DFT results

1. Al8P3As5 [Cm], Cm order with 54% unlike pairs: GFN1-xTB (tight binding) relative energy taking the Cm atomic ordering with 46% unlike-species pairs as zero -1.634 meV atom⁻¹
2. Al<sub>2</sub>GaInSb<sub>4</sub> [P1], Cm order with 54% unlike pairs: PET-OMAD-S+D3(BJ) (machine-learned potential) relative energy taking the Cm atomic ordering with 46% unlike-species pairs as zero 1.766 meV atom⁻¹
3. AlGaIn2P4 [P1, No. 1], ordering with P1 symmetry, 58% of pairs unlike: DFT-PBE (remark: doubtful: it includes the strain energy of another functional's geometry) relative energy taking the Cm atomic ordering with 46% unlike-species pairs as zero -8.700 meV atom⁻¹
4. Hg<sub>4</sub>S<sub>2</sub>SeTe [P1], Cm order with 54% unlike pairs: DFT-PBE relative energy taking the Cm atomic ordering with 46% unlike-species pairs as zero -8.825 meV atom⁻¹
5. CdHgZn2S4 [P1], Cm order with 54% unlike pairs: DFT-PBE (remark: doubtful: it includes the strain energy of another functional's geometry) relative energy taking the Cm atomic ordering with 46% unlike-species pairs as zero -20.34 meV atom⁻¹
6. As<sub>2</sub>In<sub>4</sub>NP [P1], P1 order with 50% unlike pairs: DFT-r2SCAN relative energy taking the Cm atomic ordering with 46% unlike-species pairs as zero -9.415 meV atom⁻¹
7. ordered SnS<sub>0.75</sub>Se<sub>1.25</sub> [Cm], Cm order with 33% unlike pairs: PET-OMat-S+D3(BJ) (machine-learned potential) relative energy taking the Cm atomic ordering with 46% unlike-species pairs as zero 3.753 meV atom⁻¹